Calculated properties

Formula  Symmetry  System  Theory  Remark  Result
trigonal BaSr2S3  #164  neutral vacancy on the Sr sublattice, 24-atom cell  DD-r²SCANH  -  theoretical E_LUMO − E_HOMO 0.000 eV; total magnetization of the cell 2 Bohr magnetons; largest local magnetic moment (spin contribution) 0.206 Bohr magnetons
triclinic CsVSSe2(010) surface  #2  13.1 Å film  HSE06  -  ionization potential 4.42 eV
monoclinic Rb2VF2Cl4(110) surface  #12  16.8 Å film  HSEsol  -  theoretical VBM–CBM gap 3.09 eV
CaY3Si8  P-4m2  -  PBEsol  -  density of states within about 0.4 eV of the Fermi energy 0.388 states/eV per atom
rhombohedral K2MnGeF6  #148  -  r2SCAN  without LO-TO splitting  ω_max(Γ) 454 cm⁻¹
orthorhombic Zr3IrN  #63  neutral vacancy on the Zr sublattice (15-fold site), 30-atom cell, from the pure elements  r²SCAN+SOC  doubtful: it includes the strain energy of another functional's geometry  formation enthalpy 4.05 eV
rhombohedral ordered Hf0.5Ti0.5N  #166  neutral antisite Hf on the Ti sublattice, 28-atom cell  PBEsol  -  density of states within about 0.4 eV of the Fermi energy 0.375 states/eV per atom
Mo2Mn2VCo  C2/m  -  PBEsol  -  incompressibility 283 GPa
orthorhombic FeCoPt2O6  #65  -  r²SCAN-L  -  density of states within about 0.4 eV of the Fermi energy 0.417 states/eV per atom; spin polarisation of the electronic states near the Fermi level -78.52 %; largest local magnetic moment (spin contribution) 3.757 Bohr magnetons
trigonal CsCaInBr6(11-20) surface  #149  7.2 Å film  r2SCAN  -  theoretical VBM–CBM gap 2.93 eV
monoclinic Ba2Hf3O8  #12  -  TM  doubtful: it includes the strain energy of another functional's geometry  formation energy per atom -3.43 eV per atom
Sn4GeSe10  C2/m  sheet, 1 layer  HSE06+D3  -  cleavage energy 0.22 J/m^2
monoclinic NaLiH2S2  #5  I-for-S substitution, 1 in 8  PBEsol  -  theoretical E_LUMO − E_HOMO 0.000 eV
cubic TiMo2  #227  Mn-for-Mo substitution, 1 in 16  PBEsol  -  density of states within about 0.4 eV of the Fermi energy 0.724 states/eV per atom
cubic Cu3CoSe4  #215  -  MACE-MPA-0 (machine-learned potential)  -  volume 21.9 Å3/atom
rhombohedral Ni2PbPtO6  #146  neutral Li interstitial, 40-atom cell  PBEsol+DMFT  -  maximum PM-phase persistent d-shell moment 1.810 Bohr magnetons; max. instantaneous d moment 1.872 Bohr magnetons